Calculated properties

crystal & symmetry & case & theory & remark & result \\
\hline
CuAu-I ordered In0.5Ga0.5As & - & iron replacing gallium, ordered alloy, lowest-energy configuration for each charge state & HSE06 & not checked against measurements & (0/-1) charge transition level above the VBM at -1.5% hydrostatic volume change 0.222 eV; (0/-1) charge transition level above the VBM at +1.5% hydrostatic volume change 0.205 eV; (0/-1) charge transition level above the VBM at -2% biaxial strain in the (001) plane 0.173 eV; (0/-1) charge transition level above the VBM at +2% biaxial strain in the (001) plane 0.208 eV; transition level above the valence band top at -1% strain under uniaxial stress along [100] of the tetragonal cell, 0/-1 0.167 eV; transition level above the valence band top at +1% strain under uniaxial stress along [100] of the tetragonal cell, 0/-1 0.187 eV \\
α-Al2O3 & R-3c & Mg on Al's site next to Zn on Al's site, charge +1, spin 3/2, about C1 symmetry, nucleus: O with 3 Al at 1.88 to 2.05 Å, 6.18 Å from the atom with the most spin & PBEsol on HSE06 geometries & - & isotropic hyperfine parameter a for ¹⁷O -6.77 MHz; anisotropic ¹⁷O hyperfine coupling constant b (A∥ = a + 2b) -24.3 MHz; ¹⁷O nuclear quadrupole coupling e²Qq/h -7.12 MHz; N↑ − N↓ in the atom's Voronoi cell 0.463 electrons \\
a-InGaZnO (In:Ga:Zn = 1:3:6) & - & Ga atom (bonded to 4 O; to 5 O without the defect; 2.22 Å from the defect) at an O vacancy (charge 0; the missing O was bonded to 1 Ga and 3 Zn; nearest metals Zn at 1.5 Å, Ga at 2.2 Å, Zn at 2.4 Å, Zn at 2.6 Å and Ga at 3.1 Å) & r²SCAN & such values missed their lab check; a learned potential made the glass; it may ionize in a larger cell & ⁷¹Ga quadrupole coupling C_Q (eQV_zz/h) 17.3 MHz; asymmetry ηQ of the quadrupole coupling tensor 0.38 \\
reaction MoCp(CO)2(NO)* → Mo(cyclo[CCHCHCHCH])(CO)2(NO)* + H* on Mo(110) precovered with 6.8 O per nm² & - & lateral cell area: 1.75 nm² & rev-vdW-DF2 & this method missed its lab check on clean surfaces' barriers; the barrier may be too high, as the path starts above the reactants' lowest state & TS energy vs. gas-phase reactant -3.57 eV; ΔEa,app (covered − clean), with gas-phase reference states 0.56 eV \\